[PBE+D3(BJ)] BiTaSe4 in P-6m2, -1.5% biaxial strain in the (0001) plane: cell volume per atom = 23.6 Å³ per atom
[PBEsol] Co1 Ni2 Ru1 Si8 in P4mm, -3% biaxial strain in the (100) plane: cell volume per atom = 12.8 Å³ per atom